Simulation summary

amorphous In-Ga-Zn-O (In:Ga:Zn = 5:1:3), Zn atom (neighbours O at 1.90, 1.93, 1.94 and 2.03 Å; nearest metal Zn at 2.90 Å; 2.32 Å from the defect) at interstitial H (charge +1; as a hydroxyl; nearest metals Zn at 2.3 Å, Zn at 2.6 Å, In at 2.6 Å, In at 2.6 Å and Ga at 2.8 Å); HSE06 ΔSCF on r²SCAN geometries (remark: not checked against measurements; a learned potential made the glass; without the cell's charged background, about 0.2 eV higher per unit of positive charge); XPS chemical shift ΔE_b of the Zn 2p level relative to its mean in the defect-free film: -0.20 eV
amorphous InGaZnO4 (cooled at 3 K/ps), Zn atom (neighbours O at 1.92, 2.10 and 2.11 Å; H at 1.58 Å; nearest metal Ga at 2.94 Å; 1.58 Å from the defect) at an O vacancy holding one H (charge -1; as H on metal; the missing O was bonded to 1 Ga and 3 Zn; nearest metals Zn at 2.0 Å, Ga at 2.0 Å, In at 2.1 Å, Zn at 2.8 Å and Ga at 2.9 Å); HSE06 ΔSCF on r²SCAN geometries (remark: not checked against measurements; a learned potential made the glass; metals trap two of the electrons, and in HSE06 such forms are almost never as stable as charge +1; without the cell's charged background, about 0.2 eV higher per unit of positive charge); XPS chemical shift ΔE_b of the Zn 2p level relative to its mean in the defect-free film: 0.18 eV
amorphous ternary oxide containing gallium and zinc in a mole ratio of 1 to 5, Zn atom (neighbours O at 1.96, 1.99 and 2.02 Å; H at 1.70 Å; nearest metal Zn at 2.80 Å; 1.7 Å from the defect) at interstitial H (charge -1; as H on metal; nearest metals Zn at 1.7 Å, Zn at 1.8 Å, Zn at 2.6 Å, Zn at 3.3 Å and Zn at 3.3 Å); r²SCAN ΔSCF (remark: not checked against measurements; a learned potential made the glass; usually not the lowest form at this charge; without the cell's charged background, about 0.2 eV higher per unit of positive charge); XPS chemical shift ΔE_b of the Zn 2p level relative to its mean in the defect-free film: 0.13 eV
amorphous In-Ga-Zn-O (In:Ga:Zn = 2:1:1), Zn atom (neighbours O at 1.89, 1.94, 1.97 and 2.32 Å; nearest metal Zn at 3.21 Å; 1.89 Å from the defect) at an O vacancy (charge +2; the missing O was bonded to 1 In, 1 Ga and 2 Zn; nearest metals Zn at 1.9 Å, In at 2.4 Å, Zn at 2.8 Å, Ga at 2.8 Å and Ga at 3.6 Å); LAK ΔSCF on r²SCAN geometries (remark: not checked against measurements; a learned potential made the glass; includes a lasting rearrangement of the glass; without the cell's charged background, about 0.2 eV higher per unit of positive charge); XPS chemical shift ΔE_b of the Zn 2p level relative to its mean in the defect-free film: 0.38 eV
amorphous In-Zn oxide (In:Zn = 1:5), Zn atom (with a share of the trapped electrons; neighbours O at 1.89, 1.92 and 2.05 Å; nearest metal Zn at 2.77 Å; 2.34 Å from the defect) at interstitial H (charge -1; as a hydroxyl; nearest metals Zn at 2.3 Å, Zn at 2.3 Å, In at 2.5 Å, Zn at 2.6 Å and Zn at 2.6 Å); r²SCAN ΔSCF (remark: not checked against measurements; a learned potential made the glass; it may ionize in a larger cell; metals trap two of the electrons, and in HSE06 such forms are almost never as stable as charge +1; includes a lasting rearrangement of the glass; without the cell's charged background, about 0.2 eV higher per unit of positive charge); XPS chemical shift ΔE_b of the Zn 2p level relative to its mean in the defect-free film: -0.41 eV
amorphous In-Ga-Zn-O (In:Ga:Zn = 1:3:2), Zn atom (with a share of the trapped electrons; neighbours O at 1.98, 1.99 and 2.02 Å; nearest metal Ga at 2.36 Å; 4.23 Å from the defect) at an O vacancy holding one H (charge -1; as H on metal; the missing O was bonded to 2 In, 1 Ga and 1 Zn; nearest metals Ga at 1.8 Å, In at 1.9 Å, Zn at 2.6 Å, In at 3.0 Å and Ga at 3.6 Å); r²SCAN ΔSCF (remark: not checked against measurements; a learned potential made the glass; it may ionize in a larger cell; metals trap two of the electrons, and in HSE06 such forms are almost never as stable as charge +1; without the cell's charged background, about 0.2 eV higher per unit of positive charge); XPS chemical shift ΔE_b of the Zn 2p level relative to its mean in the defect-free film: -0.83 eV
amorphous In-Ga-Zn-O (In:Ga:Zn = 1:1:4), metal with a share of the trapped electrons at an O vacancy (charge 0); r²SCAN ΔSCF (remark: not checked against measurements; a learned potential made the glass); mean Zn 2p core-level binding-energy shift over 13 Zn sites (relative to the Zn mean in the defect-free film): 0.18 eV; Zn 2p XPS binding-energy shift from the element's average in the defect-free film (lowest of 13 sites occupied by Zn): -0.11 eV; Zn 2p chemical shift with respect to the average Zn 2p binding energy in the defect-free film, highest of 13 sites where that atom is zinc: 0.81 eV; Zn 2p XPS BE shift variability between sites where the probed atom is Zn (1 SD, n = 13): 0.29 eV
amorphous In-Zn oxide (In:Zn = 5:1), Zn atom (neighbours O at 1.87, 1.93, 1.99 and 2.00 Å; nearest metal Zn at 2.92 Å; 2.75 Å from the defect) at interstitial H (charge +1; as a hydroxyl; nearest metals Zn at 2.2 Å, In at 2.5 Å, In at 2.5 Å, Zn at 2.7 Å and In at 2.8 Å); r²SCAN ΔSCF (remark: not checked against measurements; a learned potential made the glass; without the cell's charged background, about 0.2 eV higher per unit of positive charge); XPS chemical shift ΔE_b of the Zn 2p level relative to its mean in the defect-free film: -0.33 eV
amorphous In-Ga-Zn-O (In:Ga:Zn = 5:1:6), Zn atom (with a share of the trapped electrons; neighbours O at 1.99, 2.00 and 2.01 Å; nearest metal Ga at 2.54 Å; 1.72 Å from the defect) at an O vacancy (charge 0; the missing O was bonded to 1 In, 1 Ga and 1 Zn; nearest metals Ga at 1.5 Å, Zn at 1.7 Å, In at 2.4 Å, Zn at 3.2 Å and In at 3.7 Å); HSE06 ΔSCF on r²SCAN geometries (remark: not checked against measurements; a learned potential made the glass); XPS chemical shift ΔE_b of the Zn 2p level relative to its mean in the defect-free film: -0.24 eV
amorphous In-Ga-Zn-O (In:Ga:Zn = 1:1:2), metal with a share of the trapped electrons at an O vacancy (charge 0); HSE06 ΔSCF on r²SCAN geometries (remark: not checked against measurements; a learned potential made the glass; some sites may ionize in a larger cell; most sites include a lasting rearrangement of the glass); mean Zn 2p core-level binding-energy shift over 5 Zn sites (relative to the Zn mean in the defect-free film): -0.19 eV; Zn 2p XPS binding-energy shift from the element's average in the defect-free film (lowest of 5 sites occupied by Zn): -0.50 eV; Zn 2p chemical shift with respect to the average Zn 2p binding energy in the defect-free film, highest of 5 sites where that atom is zinc: 0.23 eV; Zn 2p XPS BE shift variability between sites where the probed atom is Zn (1 SD, n = 5): 0.33 eV
amorphous In-Ga-Zn-O (In:Ga:Zn = 3:1:2), Zn atom (neighbours O at 1.99, 2.06, 2.09 and 2.44 Å; H at 1.71 Å; nearest metal Zn at 2.85 Å; 1.71 Å from the defect) at interstitial H (charge -1; as H on metal; nearest metals Zn at 1.7 Å, In at 1.9 Å, In at 2.8 Å, Zn at 3.0 Å and Zn at 3.2 Å); HSE06 ΔSCF on r²SCAN geometries (remark: not checked against measurements; a learned potential made the glass; usually not the lowest form at this charge; includes a lasting rearrangement of the glass; without the cell's charged background, about 0.2 eV higher per unit of positive charge); XPS chemical shift ΔE_b of the Zn 2p level relative to its mean in the defect-free film: 0.55 eV
amorphous In-Zn oxide (In:Zn = 1:1), Zn atom (neighbours O at 1.85, 1.87 and 1.97 Å; nearest metal Zn at 2.98 Å; 2.33 Å from the defect) at an O vacancy (charge +2; the missing O was bonded to 2 In and 2 Zn; nearest metals Zn at 2.3 Å, In at 2.5 Å, In at 2.7 Å, Zn at 3.1 Å and Zn at 3.2 Å); HSE06 ΔSCF on r²SCAN geometries (remark: not checked against measurements; a learned potential made the glass; without the cell's charged background, about 0.2 eV higher per unit of positive charge); XPS chemical shift ΔE_b of the Zn 2p level relative to its mean in the defect-free film: 0.91 eV